{"compound": "Al3Cu3NbTa", "space_group": "P4mm", "system": "Au at the Cu position (next to 2 Al, 6 Cu, 2 Nb and 2 Ta), 1 in 12", "method": "HSE", "substitution energy E_sub [eV]": -0.26}
{"compound": "MgLa2MnC", "space_group": "P4/mmm", "system": "N substituting for C, 1 in 6", "method": "BEEF-vdW", "remark": "doubtful: it includes the strain energy of another functional's geometry", "substitution energy E_sub [eV]": -1.83}